Computed values

We ran DFT-PBEsol on the (010) surface of Ba2Sr3Pd (space group Immm) (11.9 Å film) and found that its work function is 2.52 eV.
When a (11-20)-oriented surface of C1 Hf1 In1 Nb1 (space group #164) (8.1 Å slab) is calculated with HSE12s, the work function is 3.42 eV.
When a (001)-oriented surface of Ba1 Pd1 Zn2 (space group #63) (3.8 Å slab) is calculated with DFT-PBEsol, the work function is 3.51 eV.
We ran DFT-HSE06 on a (110)-oriented surface of Mn1 Ru2 Ta3 (space group #123) (4.3 Å slab) and found that its work function is 4.56 eV.
When a (110)-oriented surface of Y1 Zn1 Zr2 (space group #99) (7.0 Å slab) is calculated with DFT-PBEsol, the work function is 3.58 eV.
We ran DFT-r2SCAN on a (11-20)-oriented surface of Co1 Ni3 Pd4 (space group #156) (5.3 Å slab) and found that its work function is 4.66 eV.
We ran DFT-HSE06 on a (100)-oriented surface of Ag1 In2 Sn1 Sr1 (space group #107) (6.9 Å slab) and found that its work function is 3.86 eV.
When a (110)-oriented surface of Mo2 Rh1 V3 (space group #123) (8.6 Å slab) is calculated with r2SCAN+SOC, the work function is 4.69 eV.